Crystal & Symmetry & System & Functional & Remark & Result \\
\hline
fluorine-on-oxygen substitutional defect in InGaZnO4 (amorphous, 3 K/ps cooling) & - & site-averaged & HISS & a learned potential made the glass; not checked against measurements; a lower hop is often missed; one hop doesn't show how mobile it is & lowest single-hop barrier (charge +1, F moves to another place) 1.72 eV \\
diamond cubic silicon & Fd-3m, no. 227 & C_Si–In_Si pair, overall spin moment 1 μB when the defect charge is 0, 0 μB when it is -1 & HSE06 & depends on the cell's size & transition level above valence band (0/-1) 0.09 eV; transition level below conduction band (0/-1) 1.05 eV \\
fluorinated α-Al2O3(0001) (terminal F 5.1 nm⁻², bridging F 5.1 nm⁻²) & - & recoil ejection of AlF2 from the surface, outward normal recoil on the AlF2 moiety as a whole, bridging ligands shared with neighbours included, surface coordination 2 Al-O/2 F-Al, Al 1.61 Å down from the highest atom, 1.37 nm² surface cell, 0 K & r²SCAN molecular dynamics & not checked against measurements & outward kinetic energy left to the AlF2 once it has escaped (estimated after a recoil of 14.82 eV) 0.23 eV; outward kinetic energy left to the AlF2 once it has escaped (estimated after a recoil of 15.64 eV) 1.26 eV \\
low quartz (silica) & - & Ga_Si–Ga_Si pair, lowest-energy structure taken separately for each charge & r2SCAN & not checked against measurements & relaxation volume (charge 0) 20.2 Å³; slope of the formation energy with tensile biaxial strain in the (001) plane (charge 0) -131 meV/%; slope of the formation energy with tensile strain under uniaxial stress along [100] (charge 0, minimum over orientations) -77 meV/%; slope of the formation energy with tensile strain under uniaxial stress along [100] (charge 0, maximum over orientations) -11 meV/% \\
Ni3Si & Pm-3m & Cd on Si's site, rich limits set by the pure elements or spontaneous vacancies, ignoring other compounds & RPBE on r²SCAN geometries & not checked against measurements & solution energy (Ni-rich, Cd from bulk Cd) 0.91 eV; solution energy (Si-rich, Cd from bulk Cd) 2.61 eV \\
free-standing Hf0.5Zr0.5O2 slab (parent phase: tetragonal P42/nmc, orientation: (101), cation layers: 5) & - & indexed using lattice parameters 3.6, 3.6 and 5.2 Å, alternating planes of hafnium and zirconium, uptake of 4 HF per 45 Å² cell on each face & r²SCAN on r²SCAN+rVV10 geometries & not checked against measurements; it may have no barrier to the lower form; sensitive to the arrangement of H; only metastable & magnitude of the difference between its faces' vacuum levels 0.22 eV \\
amorphous In-Zn oxide (In:Zn = 1:3) & - & O atom (bonded to 2 In and 2 Zn; 3.32 Å from the defect) at interstitial H (charge +1; as a hydroxyl; nearest metals Zn at 2.3 Å, Zn at 2.5 Å, In at 2.8 Å, In at 2.8 Å and In at 3.0 Å) & r2SCAN & not checked against measurements; a learned potential made the glass; includes a lasting rearrangement of the glass; without the cell's charged background, about 0.2 eV higher per unit of positive charge; with the core hole its sign may differ & initial-state O 1s binding-energy shift (relative to its element's mean in the defect-free film) 0.19 eV; initial-state O 1s binding-energy shift (relative to the same atom without the defect) 0.07 eV \\
stibnite antimony trisulfide & - & Mg_Sb center, at the 4c position, 6 × S at ⟨d⟩ = 2.84 Å & r²SCAN+rVV10 with HSE06 band edges & this method missed its lab check & highest stable charge 1 e; lowest stable charge -1 e \\
zircon-type ZrSiO4 & - & Ag_i center & DD-RSH-CAM & a lower state may be missing; the carriers may be the host's own; less sure for a partly filled d or f shell; a charge may not be stable; this method missed its lab check & transition level above valence band (+1/0) 6.40 eV; transition level below conduction band (+1/0) 1.60 eV; transition level above valence band (0/-1) 6.62 eV; transition level below conduction band (0/-1) 1.37 eV \\
β-silicon nitride & P63/m, no. 176 & Ag_Si center, charge +1, spin 2, about Cs symmetry, nucleus: N with 2 Si at 1.76 Å and 1 Ag at 2.03 Å, with the most spin & HSE06 & the ground state is unsure & net p spin on the atom (in its PAW sphere) 0.641 electrons \\
non-crystalline In–Ga–Zn oxide with [In]:[Ga]:[Zn] = 1:4:1 & - & O atom (bonded to 1 In and 2 Ga; 2.77 Å from the defect) at interstitial H (charge -1; as H on metal; nearest metals Ga at 1.5 Å, Ga at 2.6 Å, Ga at 2.6 Å, In at 2.9 Å and Zn at 3.2 Å) & r2SCAN & not checked against measurements; a learned potential made the glass; usually not the lowest form at this charge; includes a lasting rearrangement of the glass; without the cell's charged background, about 0.2 eV higher per unit of positive charge; with the core hole its sign may differ & initial-state O 1s binding-energy shift (relative to its element's mean in the defect-free film) -0.18 eV; initial-state O 1s binding-energy shift (relative to the same atom without the defect) 0.00 eV \\
MgZnO2 (Pmc21) with 6.25% of the Mg sites occupied by Ta (1.3×10²¹ cm⁻³) & - & ordered alloy, periodic array of neutral dopants, at the undoped r2SCAN lattice, site symmetry 1, no spin-orbit coupling & TASK on r²SCAN geometries & not checked against measurements; another form is close in energy, and other methods may prefer it & shift on doping of the lowest level into which the valence band edge splits -0.188 eV; spectral weight of the lowest level into which the valence band edge splits 21 %; shift on doping of the second-lowest level into which the valence band edge splits 0.040 eV; spectral weight of the second-lowest level into which the valence band edge splits 53 % \\
clean MgO(100) surface & - & N atom (bonded to 2 C and Sn, and to Mg of the surface; one of 3 alike) of intact adsorbed Sn(NMe2)4, adsorbed at an areal density of 0.71/nm² & PBEsol ΔSCF on r²SCAN+rVV10 geometries & its lab check passed, but had no case like this & core-level N 1s binding energy (from the vacuum level of the adsorbate-free surface, calibrated to one measured line) 402.90 eV \\
the gas-phase oxygen transfer Ir(CH2CHCH2)(CO)3 + N2O → IrO(CH2CHCH2)(CO)3 + N2 & - & - & ωB97M-V//ωB97X-D3(BJ) & this method missed its lab check on transition metals' reaction enthalpies; a species has a lower, rearranged form & reaction enthalpy at 298 K -3.3 kJ/mol; Gibbs energy of reaction at 100 °C and 1 bar -10.5 kJ/mol; Gibbs energy of reaction at 200 °C and 1 bar -12.0 kJ/mol; Gibbs energy of reaction at 300 °C and 1 bar -13.6 kJ/mol; Gibbs energy of reaction at 400 °C and 1 bar -15.2 kJ/mol \\
monoclinic gallium oxide & - & K_Ga center, gallium site having 6 oxygen neighbours, mean distance 2.00 Å, excess of spin-up over spin-down worth 1 μB at charge +1 and 0 μB at charge 0 & HISS & the same atoms are lower as another defect; this method missed its lab check & transition level above valence band (+1/0) 1.69 eV; transition level below conduction band (+1/0) 3.70 eV \\
non-crystalline In–Ga–Zn oxide with [In]:[Ga]:[Zn] = 1:3:2 & - & O atom (bonded to 2 Ga and 2 Zn; 2.50 Å from the defect) at an O vacancy holding two H (charge 0; as two H on metals; the missing O was bonded to 1 Ga and 3 Zn; nearest metals Zn at 1.7 Å, Zn at 2.0 Å, Ga at 2.3 Å, Zn at 2.9 Å and Ga at 3.2 Å) & r2SCAN & not checked against measurements; a learned potential made the glass; with the core hole its sign may differ & initial-state O 1s binding-energy shift (relative to its element's mean in the defect-free film) 0.79 eV; initial-state O 1s binding-energy shift (relative to the same atom without the defect) -0.19 eV \\